{"formula": "ferroelectric o-phase (Pca21) Hf0.5Zr0.5O2 (001) layer between two grounded Ta-terminated TaN (111) contacts", "case": "8 cation planes thick, ordered alloy, rock-salt TaN strained to fit the film, abrupt single-domain model, polarization counted from cubic fluorite, with 1/2 N added for each outermost cation at its top interface, polarized toward the top interface, planes counted from the interface that the polarization points away from", "xc": "r²SCAN+rVV10", "remark": "not checked against measurements; an electrode reconstructed; the film became distorted at an interface", "out-of-plane polar cation–anion displacement in cation layer 2 [Å]": 0.27, "out-of-plane polar cation–anion displacement in cation layer 3 [Å]": 0.28, "out-of-plane polar cation–anion displacement in cation layer 4 [Å]": 0.29, "out-of-plane polar cation–anion displacement in cation layer 5 [Å]": 0.28, "out-of-plane polar cation–anion displacement in cation layer 6 [Å]": 0.28, "out-of-plane polar cation–anion displacement in cation layer 7 [Å]": 0.15}
{"formula": "ferroelectric o-phase (Pca21) Hf0.5Zr0.5O2 (001) layer between two grounded Ti-terminated TiN (111) contacts", "case": "8 cation planes thick, ordered alloy, rock-salt TiN strained to fit the film, abrupt single-domain model, polarization counted from cubic fluorite, with Nb in place of the metal of the electrode's first plane at its top interface, polarized toward the top interface, planes counted from the interface that the polarization points away from", "xc": "r²SCAN+rVV10", "remark": "not checked against measurements", "out-of-plane polar cation–anion displacement in cation layer 2 [Å]": 0.31, "out-of-plane polar cation–anion displacement in cation layer 3 [Å]": 0.32, "out-of-plane polar cation–anion displacement in cation layer 4 [Å]": 0.32, "out-of-plane polar cation–anion displacement in cation layer 5 [Å]": 0.33, "out-of-plane polar cation–anion displacement in cation layer 6 [Å]": 0.33, "out-of-plane polar cation–anion displacement in cation layer 7 [Å]": 0.33}